DFT results

PBE predicts that an ultrathin sheet of SnSe (tin selenide) (under an in-plane biaxial strain of +4.5%) has an electron affinity of 3.7 eV.
HSE06 gives a sheet of VSe2 (+2% biaxial strain in its plane) (remark: doubtful: the run may have ended in a false, metastable or unconverged electronic or spin state) an electron affinity of 5.6 eV.
PBEsol+D3 predicts that an ultrathin sheet of ordered AlTe0.25Se0.5S0.25 (remark: doubtful) has an electron affinity of 3.9 eV.
HSE06 gives an ultrathin sheet of PtAsF (uniaxially strained in-plane by +3%, normal to a shortest lattice vector, remaining dimensions unchanged) (remark: doubtful) an electron affinity of 4.1 eV.
PBEsol predicts that a sheet of As2Se3 (+1.2% uniaxial strain in its plane, at right angles to a shortest lattice vector) has an electron affinity of 4.6 eV.
HSE06@PBE gives a sheet of GeSb2Te4 an electron affinity of 4.0 eV.
RPBE predicts that an ultrathin sheet of BiSbSe2Te (+4% uniaxial strain along the shortest lattice vector, other dimensions fixed) has an electron affinity of 4.6 eV.
r2SCAN+rVV10 predicts that a sheet of Pt3S3Te2Se (remark: doubtful) has an electron affinity of 4.0 eV.